In on the P site near the interface of Al₂O₃ on In-terminated InP(001), 7.8 Å into the InP from interface 2, the lower cation-terminated (001) face of InP against Al2O3, at a site bonded to 4 In by HSE06 (remark: one site in one model; this method missed its lab check) => isotropic In-115 hyperfine coupling of the atom with the most spin (charge state +1) -187.4 MHz
As-vacancy defect close to the Al₂O₃-on-InAs(001) interface (InAs termination: In), site 5.1 Å inside InAs from interface 1, where the upper (001) face of InAs, terminated by cations, meets Al₂O₃, with 4 In nearest neighbours by HSE06 (remark: one site in one model; this method missed its lab check) => isotropic In-115 hyperfine coupling of the atom with the most spin (charge state 0) 3263.6 MHz